Calculated properties

According to B2GP-PLYP-D3(BJ)//ωB97X-D3(BJ), the gas-phase dissociative electron attachment e⁻ + MnCp(CO)2(PH3) → Mn(CO)2(PH3) + Cp⁻ (remark: not checked against measurements; the double hybrid and the other functionals disagree; spin-contaminated) has an Eth (thermochemical, 0 K) of 4.74 eV. According to PBE0-D3(BJ)//ωB97X-D3(BJ), the gas-phase ion-pair formation e⁻ + Mn(OH)(hfac) → Mn(OH)⁺ + hfac⁻ + e⁻ (hfac: hexafluoroacetylacetonato) (remark: not checked against measurements) has an Eth (thermochemical, 0 K) of 8.10 eV. At the CCSD(T)//ωB97X-D3(BJ) level, the gas-phase dissociative electron attachment e⁻ + AsCl2(NHtBu) → AsCl(NHtBu) + Cl⁻ (remark: not checked against measurements) shows an Eth (thermochemical, 0 K) of -0.21 eV. At the PBE0-D3(BJ)//ωB97X-D3(BJ) level, the gas-phase dissociative ionization e⁻ + Mg(EtCp)(OH) → Mg(EtCp) + OH⁺ + 2 e⁻ (remark: not checked against measurements) shows an Eth (thermochemical, 0 K) of 17.40 eV.